First-principles data

We ran DFT (PBEsol) on B20 cobalt monosilicide in P213, No. 198 (-4.5% strain applied along the [110] axis) (remark: doubtful) and found that its applied uniaxial stress (σ > 0 for tension) is -16.58 GPa.

When Li2PbSn in P4/mmm (+1.5% uniaxial strain along [110]) is calculated with vdW-DF-cx, the applied uniaxial stress (σ > 0 for tension) is 0.645 GPa.

When wurtzite cadmium(II) selenide in P63mc, No. 186 (+3% strain along [11-20], no Poisson relaxation) is calculated with DFT-LDA, the applied uniaxial stress (σ > 0 for tension) is 2.292 GPa.

We ran DFT (PBE) on GaAlNP in P3m1 (-2% uniaxial strain along [11-20]) (remark: doubtful: the cell isn't fully relaxed) and found that its applied uniaxial stress (σ > 0 for tension) is -2.521 GPa.

We ran rVV10 on AlCu in R-3m (+2.4% uniaxial strain along [0001], other dimensions held) (remark: doubtful) and found that its applied uniaxial stress (σ > 0 for tension) is 5.536 GPa.

When Sn4AuPdSb4 in C222, No. 21 (+1.2% strain applied along the [010] axis) is calculated with DFT (PBE), the applied uniaxial stress (σ > 0 for tension) is 0.739 GPa.

When Al2CuTi in Imm2, No. 44 (+4.5% strain applied along the [010] axis) is calculated with DFT (PBE) (remark: doubtful), the applied uniaxial stress (σ > 0 for tension) is 7.465 GPa.

When PdPtSi in F-43m, No. 216 (+3% strain applied along the [001] axis) is calculated with DFT (r2SCAN), the applied uniaxial stress (σ > 0 for tension) is -0.631 GPa.